Calculated properties

When ZrTiMn4 in C2/m is calculated with r2SCAN meta-GGA, the Drude plasma frequency is 1.71 eV, the rms Fermi velocity ⟨v_F²⟩^(1/2) is 1.85 ×10⁵ m/s, the interconnect figure of merit ρλ is 33.2 ×10⁻¹⁶ Ω m², the lowest plasma frequency ωp is 1.32 eV, the largest principal value of ωp is 2.05 eV and the ρ0λ along the best axis is 24.0 ×10⁻¹⁶ Ω m².
When Sc2PtAs in Amm2 is calculated with r2SCAN meta-GGA, the Drude plasma frequency is 3.40 eV, the rms Fermi velocity ⟨v_F²⟩^(1/2) is 4.90 ×10⁵ m/s, the interconnect figure of merit ρλ is 22.0 ×10⁻¹⁶ Ω m², the lowest plasma frequency ωp is 2.40 eV, the largest principal value of ωp is 4.64 eV and the ρ0λ along the best axis is 13.3 ×10⁻¹⁶ Ω m².
When tetragonal LaMn4Si2 in P42/mnm, No. 136 is calculated with r2SCAN meta-GGA, the Drude plasma frequency is 2.20 eV, the rms Fermi velocity ⟨v_F²⟩^(1/2) is 2.76 ×10⁵ m/s, the interconnect figure of merit ρλ is 30.2 ×10⁻¹⁶ Ω m², the lowest plasma frequency ωp is 2.06 eV, the largest principal value of ωp is 2.45 eV and the ρ0λ along the best axis is 24.1 ×10⁻¹⁶ Ω m².
We ran r2SCAN meta-GGA on orthorhombic ScNiRhPd in Pmmm, No. 47 and found that its Drude plasma frequency is 4.92 eV, its rms Fermi velocity ⟨v_F²⟩^(1/2) is 4.49 ×10⁵ m/s, its interconnect figure of merit ρλ is 9.92 ×10⁻¹⁶ Ω m², its lowest plasma frequency ωp is 4.73 eV, its largest principal value of ωp is 5.12 eV and its ρ0λ along the best axis is 9.22 ×10⁻¹⁶ Ω m².
When Sc6SnS4 in Cmcm is calculated with r2SCAN meta-GGA, the Drude plasma frequency is 2.33 eV, the rms Fermi velocity ⟨v_F²⟩^(1/2) is 2.74 ×10⁵ m/s, the interconnect figure of merit ρλ is 28.0 ×10⁻¹⁶ Ω m², the lowest plasma frequency ωp is 1.94 eV, the largest principal value of ωp is 2.90 eV and the ρ0λ along the best axis is 19.2 ×10⁻¹⁶ Ω m².
We ran r2SCAN meta-GGA on cubic ZrPdCuGa in F-43m, No. 216 and found that its Drude plasma frequency is 3.90 eV, its rms Fermi velocity ⟨v_F²⟩^(1/2) is 5.19 ×10⁵ m/s and its interconnect figure of merit ρλ is 17.3 ×10⁻¹⁶ Ω m².
When tetragonal NbRhPd2 in P4/mmm, No. 123 is calculated with r2SCAN meta-GGA, the Drude plasma frequency is 3.37 eV, the rms Fermi velocity ⟨v_F²⟩^(1/2) is 4.86 ×10⁵ m/s, the interconnect figure of merit ρλ is 26.0 ×10⁻¹⁶ Ω m², the lowest plasma frequency ωp is 3.34 eV, the largest principal value of ωp is 3.41 eV and the ρ0λ along the best axis is 24.0 ×10⁻¹⁶ Ω m².
We ran r2SCAN meta-GGA on monoclinic NiCu3Zn2 in C2/m, No. 12 and found that its Drude plasma frequency is 6.15 eV, its rms Fermi velocity ⟨v_F²⟩^(1/2) is 7.84 ×10⁵ m/s, its interconnect figure of merit ρλ is 10.8 ×10⁻¹⁶ Ω m², its lowest plasma frequency ωp is 5.06 eV, its largest principal value of ωp is 7.14 eV and its ρ0λ along the best axis is 8.20 ×10⁻¹⁶ Ω m².
When orthorhombic HfZrSi in Fmmm, No. 69 is calculated with r2SCAN meta-GGA, the Drude plasma frequency is 3.45 eV, the rms Fermi velocity ⟨v_F²⟩^(1/2) is 4.55 ×10⁵ m/s, the interconnect figure of merit ρλ is 20.2 ×10⁻¹⁶ Ω m², the lowest plasma frequency ωp is 2.74 eV, the largest principal value of ωp is 4.53 eV and the ρ0λ along the best axis is 12.1 ×10⁻¹⁶ Ω m².
We ran r2SCAN meta-GGA on tetragonal Sc4NbZn5 in P4/mmm, No. 123 and found that its Drude plasma frequency is 3.43 eV, its rms Fermi velocity ⟨v_F²⟩^(1/2) is 3.51 ×10⁵ m/s, its interconnect figure of merit ρλ is 15.6 ×10⁻¹⁶ Ω m², its lowest plasma frequency ωp is 3.23 eV, its largest principal value of ωp is 3.53 eV and its ρ0λ along the best axis is 14.8 ×10⁻¹⁶ Ω m².
We ran r2SCAN meta-GGA on tetragonal Ca2Pt3Ga4Ge in P-4m2, No. 115 and found that its Drude plasma frequency is 5.10 eV, its rms Fermi velocity ⟨v_F²⟩^(1/2) is 6.72 ×10⁵ m/s, its interconnect figure of merit ρλ is 13.1 ×10⁻¹⁶ Ω m², its lowest plasma frequency ωp is 2.94 eV, its largest principal value of ωp is 5.89 eV and its ρ0λ along the best axis is 9.76 ×10⁻¹⁶ Ω m².
When Sr4La2Bi3O2 in I4/mmm is calculated with r2SCAN+rVV10, the Drude plasma frequency is 2.04 eV, the rms Fermi velocity ⟨v_F²⟩^(1/2) is 3.56 ×10⁵ m/s, the interconnect figure of merit ρλ is 46.2 ×10⁻¹⁶ Ω m², the lowest plasma frequency ωp is 0.20 eV, the largest principal value of ωp is 2.49 eV and the ρ0λ along the best axis is 30.9 ×10⁻¹⁶ Ω m².
We ran r2SCAN meta-GGA on cubic LiTaIr2 in Fm-3m, No. 225 and found that its Drude plasma frequency is 1.38 eV, its rms Fermi velocity ⟨v_F²⟩^(1/2) is 4.48 ×10⁵ m/s and its interconnect figure of merit ρλ is 125 ×10⁻¹⁶ Ω m².
We ran r2SCAN meta-GGA on La5In4Al in P4/mmm and found that its Drude plasma frequency is 3.00 eV, its rms Fermi velocity ⟨v_F²⟩^(1/2) is 5.07 ×10⁵ m/s, its interconnect figure of merit ρλ is 36.1 ×10⁻¹⁶ Ω m², its lowest plasma frequency ωp is 2.75 eV, its largest principal value of ωp is 3.11 eV and its ρ0λ along the best axis is 32.1 ×10⁻¹⁶ Ω m².
When tetragonal Zr2Rh4Ir2B in I4/mmm, No. 139 is calculated with r2SCAN meta-GGA, the Drude plasma frequency is 4.64 eV, the rms Fermi velocity ⟨v_F²⟩^(1/2) is 4.63 ×10⁵ m/s, the interconnect figure of merit ρλ is 11.3 ×10⁻¹⁶ Ω m², the lowest plasma frequency ωp is 4.55 eV, the largest principal value of ωp is 4.83 eV and the ρ0λ along the best axis is 10.8 ×10⁻¹⁶ Ω m².
When Sr4Pt3Ag in Pmm2 is calculated with r2SCAN meta-GGA, the Drude plasma frequency is 3.34 eV, the rms Fermi velocity ⟨v_F²⟩^(1/2) is 6.53 ×10⁵ m/s, the interconnect figure of merit ρλ is 30.0 ×10⁻¹⁶ Ω m², the lowest plasma frequency ωp is 2.60 eV, the largest principal value of ωp is 3.93 eV and the ρ0λ along the best axis is 23.2 ×10⁻¹⁶ Ω m².
We ran r2SCAN meta-GGA on Zr6PtO in P-1 and found that its Drude plasma frequency is 2.67 eV, its rms Fermi velocity ⟨v_F²⟩^(1/2) is 2.41 ×10⁵ m/s, its interconnect figure of merit ρλ is 18.0 ×10⁻¹⁶ Ω m², its lowest plasma frequency ωp is 2.18 eV, its largest principal value of ωp is 3.33 eV and its ρ0λ along the best axis is 12.6 ×10⁻¹⁶ Ω m².
When hexagonal Hf3Ti2As3 in P63/mcm, No. 193 is calculated with r2SCAN meta-GGA, the Drude plasma frequency is 2.45 eV, the rms Fermi velocity ⟨v_F²⟩^(1/2) is 2.29 ×10⁵ m/s, the interconnect figure of merit ρλ is 20.1 ×10⁻¹⁶ Ω m², the lowest plasma frequency ωp is 2.16 eV, the largest principal value of ωp is 2.96 eV and the ρ0λ along the best axis is 14.8 ×10⁻¹⁶ Ω m².
We ran r2SCAN meta-GGA on monoclinic La8Co2Ni in Cm, No. 8 and found that its Drude plasma frequency is 1.64 eV, its rms Fermi velocity ⟨v_F²⟩^(1/2) is 1.77 ×10⁵ m/s, its interconnect figure of merit ρλ is 35.4 ×10⁻¹⁶ Ω m², its lowest plasma frequency ωp is 1.42 eV, its largest principal value of ωp is 1.89 eV and its ρ0λ along the best axis is 30.1 ×10⁻¹⁶ Ω m².
We ran r2SCAN meta-GGA on monoclinic Ca3Co2Ga3 in C2/m, No. 12 and found that its Drude plasma frequency is 2.92 eV, its rms Fermi velocity ⟨v_F²⟩^(1/2) is 4.00 ×10⁵ m/s, its interconnect figure of merit ρλ is 25.9 ×10⁻¹⁶ Ω m², its lowest plasma frequency ωp is 1.59 eV, its largest principal value of ωp is 4.43 eV and its ρ0λ along the best axis is 12.3 ×10⁻¹⁶ Ω m².
We ran r2SCAN+rVV10 on monoclinic Ag3TeSe2 in C2/m, No. 12 and found that its Drude plasma frequency is 2.46 eV, its rms Fermi velocity ⟨v_F²⟩^(1/2) is 4.22 ×10⁵ m/s, its interconnect figure of merit ρλ is 37.1 ×10⁻¹⁶ Ω m², its lowest plasma frequency ωp is 1.43 eV, its largest principal value of ωp is 3.30 eV and its ρ0λ along the best axis is 23.2 ×10⁻¹⁶ Ω m².
We ran r2SCAN meta-GGA on trigonal BiPtGaO6 in P-31c, No. 163 and found that its Drude plasma frequency is 1.23 eV, its rms Fermi velocity ⟨v_F²⟩^(1/2) is 2.03 ×10⁵ m/s, its interconnect figure of merit ρλ is 112 ×10⁻¹⁶ Ω m², its lowest plasma frequency ωp is 1.19 eV, its largest principal value of ωp is 1.25 eV and its ρ0λ along the best axis is 102 ×10⁻¹⁶ Ω m².
We ran r2SCAN meta-GGA on tetragonal LaFeSn3 in I4mm, No. 107 and found that its Drude plasma frequency is 3.35 eV, its rms Fermi velocity ⟨v_F²⟩^(1/2) is 4.91 ×10⁵ m/s, its interconnect figure of merit ρλ is 24.2 ×10⁻¹⁶ Ω m², its lowest plasma frequency ωp is 3.17 eV, its largest principal value of ωp is 3.43 eV and its ρ0λ along the best axis is 23.4 ×10⁻¹⁶ Ω m².
We ran r2SCAN meta-GGA on tetragonal La2MnIr4Ge3 in P-4m2, No. 115 and found that its Drude plasma frequency is 2.17 eV, its rms Fermi velocity ⟨v_F²⟩^(1/2) is 2.29 ×10⁵ m/s, its interconnect figure of merit ρλ is 29.3 ×10⁻¹⁶ Ω m², its lowest plasma frequency ωp is 1.58 eV, its largest principal value of ωp is 2.41 eV and its ρ0λ along the best axis is 25.3 ×10⁻¹⁶ Ω m².